Computed values

Crystal, Space group, Case, Method, Remark, ΔEf [eV]
InTe, C2/m, "neutral Te vacancy (site 2 of 3), 36-atom cell, In-rich", HSE06+D3(BJ), doubtful: it includes the strain energy of another functional's geometry, 1.83
ordered Na0.5Li0.5BeAs, P-3m1, "neutral Na vacancy, 54-atom cell, from the pure elements", MACE-MPA-0 (machine-learned potential), -, 1.46
Ga2Al5PAs6, Cm, "neutral Ga-on-Al antisite (site 5 of 5), 28-atom cell, from the pure elements", PBEsol+D3, doubtful: it includes the strain energy of another functional's geometry, 0.24
PdAuIn4, P4/mmm, "neutral interstitial B, 24-atom cell, from the pure elements", DFT (PBEsol), -, 2.73
MgY3N, Pm-3m, "neutral Mg-on-Y antisite, 40-atom cell, from the pure elements", AM05, doubtful: it includes the strain energy of another functional's geometry, 1.02
Ag7Cu, P-1, "neutral Ag vacancy (site 4 of 4), 24-atom cell, Cu-rich", GAM, doubtful: it includes the strain energy of another functional's geometry, 0.76
Hf5TiCN5, Pm, "neutral N vacancy (site 3 of 5), 24-atom cell, from the pure elements", DFT (PBEsol), -, 3.20
NaIrPb2O6, R3, "neutral Pb-on-Na antisite, 40-atom cell, from the pure elements", PET-OMat-S (machine-learned potential), -, 1.21
Hf10In3Sb3, P-62m, "neutral interstitial C, 32-atom cell, from the pure elements", N12, doubtful: it includes the strain energy of another functional's geometry, -2.43
Ir3Ni7, C2/m, "neutral Ni vacancy (site 2 of 4), 30-atom cell, Ir-rich", hybrid DFT (HSE06), doubtful: it includes the strain energy of another functional's geometry, 1.99
CoSn8, P31m, "neutral interstitial Sn, 27-atom cell, Co-rich", DFT (r2SCAN), doubtful, -0.36
Pt2CuAl2, P4/mbm, "neutral Cu vacancy, 30-atom cell, from the pure elements", DFT (PBEsol), -, 0.48